Computed values

Crystal	System	Theory	Remark	Bader charge of the reacting Ta atom at the transition state [e]	Bader charge of the reacting H atom at the transition state [e]
(0001) surface of β-Si$_3$N$_4$ covered with NH$_2$ (6.0 nm⁻²) and NH (6.0 nm⁻²)	reaction N-Ta(NMe2)4* + N2H4 → N-Ta(NMe2)3(NHNH2)* + HNMe2 (co-reactant's ligand exchange; following N-H* + Ta(NMe2)5 → N-Ta(NMe2)4* + HNMe2; the grafted Ta is bonded to one NH of the surface), computational cell spanning 1.50 nm^2	r²SCAN+rVV10	charges from the smooth valence density	2.63	0.48